formula	symmetry	system	theory	remark	highest optical phonon frequency at Γ [cm^-1]
Si5C2Ge3	R3m	-	DFT (PBEsol)	without LO-TO splitting	718
BaLuO6Br	P312	-	DFT (PBEsol)	without LO-TO splitting	615
Zr2Ir3Cd2	R-3m	-	PET-OMat-S (machine-learned potential)	without LO-TO splitting	193
rhombohedral HgZnSSe	R3m, no. 160	-1% isotropic strain within the (0001) plane	optPBE-vdW	without LO-TO splitting	275